Computed values

SnGePb5Si (P222) was studied in r²SCAN (remark: doubtful: the cell and its end members may not have kept one structure), where its excess enthalpy over a mechanical mixture of P-42m SnGeSi6 and P-42m SnGePb6 equals 92.02 meV atom⁻¹.